{"formula": "subsurface C_i beneath Al/Co-terminated CoAl(110)", "case": "areal carbon concentration 1.5 nm⁻², lowest-energy configuration with the atom 2.15–4.3 Å below the surface", "xc": "rev-vdW-DF2", "remark": "a whole plane shifted sideways, so it may depend on the slab's size", "Δz of C from the topmost clean-surface atoms (positive outward) [angstrom]": -3.03, "shortest C–Co distance [angstrom]": 1.88, "shortest C–Al distance [angstrom]": 1.90, "Bader charge on C [e]": -1.65}
{"formula": "activated complex for carbon diffusion into the aluminum-terminated (100) face of RuAl", "case": "θ_C = 1.4 atoms/nm², between the lowest energy minima in the depth ranges 0–2.15 Å and 2.15–4.3 Å", "xc": "rev-vdW-DF2", "Δz of C from the topmost clean-surface atoms (positive outward) [angstrom]": -1.63, "shortest C–Ru distance [angstrom]": 1.86, "shortest C–Al distance [angstrom]": 1.91, "Bader charge on C [e]": -1.18}
{"formula": "C substituting for one Si atom at a depth of 4.4 Å in Co/Si-terminated CoSi(100)", "xc": "rev-vdW-DF2", "Δz of C from the topmost clean-surface atoms (positive outward) [angstrom]": -4.49, "shift of C from its lattice site [angstrom]": 0.25, "shortest C–Co distance [angstrom]": 2.00, "Bader charge on C [e]": -0.67, "largest shift in a host atom's position [angstrom]": 0.51}
{"formula": "C incorporated at one Si lattice site in the surface plane of NiSi(111) with mixed Ni–Si termination", "case": "carbon atom shifts off its nominal site on relaxing, crystal axes b < a < c", "xc": "rev-vdW-DF2", "Δz of C from the topmost clean-surface atoms (positive outward) [angstrom]": 0.15, "shift of C from its lattice site [angstrom]": 2.01, "shortest C–Si distance [angstrom]": 1.81, "shortest C–Ni distance [angstrom]": 1.98, "Bader charge on C [e]": -1.82, "largest shift in a host atom's position [angstrom]": 0.82}
{"formula": "C in place of one Ir atom 3.5 Å below the Si-terminated IrSi(011) surface", "case": "axes b < a < c, C relaxes off the site", "xc": "rev-vdW-DF2", "remark": "a whole plane shifted sideways, so it may depend on the slab's size", "Δz of C from the topmost clean-surface atoms (positive outward) [angstrom]": -3.70, "shift of C from its lattice site [angstrom]": 0.95, "shortest C–Si distance [angstrom]": 1.88, "shortest C–Ir distance [angstrom]": 2.19, "Bader charge on C [e]": -2.26, "largest shift in a host atom's position [angstrom]": 1.11}
{"formula": "the transition state for diffusion of C into the Si-terminated PtSi(011) surface", "case": "axes b < a < c, 1.3 C atoms/nm², between its most stable site up to 2.37 Å deep and that 2.37 to 4.73 Å deep", "xc": "rev-vdW-DF2", "Δz of C from the topmost clean-surface atoms (positive outward) [angstrom]": -2.72, "shortest C–Si distance [angstrom]": 1.83, "shortest C–Pt distance [angstrom]": 2.15, "Bader charge on C [e]": -1.95}
{"formula": "interstitial C in the subsurface of Si-terminated TaSi₂(10-12)", "case": "areal carbon concentration 1.0 nm⁻², lowest-energy configuration with the atom 2.15–4.3 Å below the surface", "xc": "rev-vdW-DF2", "Δz of C from the topmost clean-surface atoms (positive outward) [angstrom]": -5.03, "shortest C–Si distance [angstrom]": 1.79, "shortest C–Ta distance [angstrom]": 2.02, "Bader charge on C [e]": -2.21}
{"formula": "C in place of one Co atom in the top plane of the ferromagnetic Co(0001) surface", "case": "C relaxes off the site", "xc": "rev-vdW-DF2", "Δz of C from the topmost clean-surface atoms (positive outward) [angstrom]": -0.62, "shift of C from its lattice site [angstrom]": 1.27, "shortest C–Co distance [angstrom]": 1.84, "Bader charge on C [e]": -0.75, "change in the slab's magnetic moment [μB]": -3.5, "largest shift in a host atom's position [angstrom]": 0.12}
{"formula": "atomic C on the Ru/Si-terminated CsCl-type RuSi(110) surface", "case": "most favorable site, 1.4 C atoms nm⁻²", "xc": "rev-vdW-DF2", "Δz of C from the topmost clean-surface atoms (positive outward) [angstrom]": 0.01, "shortest C–Si distance [angstrom]": 1.82, "shortest C–Ru distance [angstrom]": 2.18, "Bader charge on C [e]": -1.83}
{"formula": "one C-for-Si substitution 1.5 Å deep in CoSi₂(111) with Si termination", "xc": "rev-vdW-DF2", "remark": "a whole plane shifted sideways, so it may depend on the slab's size", "Δz of C from the topmost clean-surface atoms (positive outward) [angstrom]": -1.44, "shift of C from its lattice site [angstrom]": 0.77, "shortest C–Co distance [angstrom]": 1.93, "shortest C–Si distance [angstrom]": 2.13, "Bader charge on C [e]": -1.14, "largest shift in a host atom's position [angstrom]": 0.91}
{"formula": "the transition state for diffusion of C into the Al/Ni-terminated NiAl(110) surface", "case": "1.4 C atoms/nm², between its most stable site up to 2.15 Å deep and that 2.15 to 4.3 Å deep", "xc": "rev-vdW-DF2", "remark": "a whole plane shifted sideways, so it may depend on the slab's size", "Δz of C from the topmost clean-surface atoms (positive outward) [angstrom]": -2.56, "shortest C–Ni distance [angstrom]": 1.87, "shortest C–Al distance [angstrom]": 1.95, "Bader charge on C [e]": -1.89}